Computed values

Calculations on an O atom (bonded to 1 In and 2 Ga; 2.94 Å from the defect) at an O vacancy holding one H (charge +1; as H on metal; the missing O was bonded to 1 Ga and 3 Zn; nearest metals Ga at 1.8 Å, Zn at 2.1 Å, Zn at 2.3 Å, Zn at 2.8 Å and Zn at 2.9 Å) in amorphous InGaZnO4 quenched at 270 K/ps with HSE06 on r2SCAN geometries (remark: such values missed their lab check; a learned potential made the glass) yield a ¹⁷O C_Q of 5.24 MHz.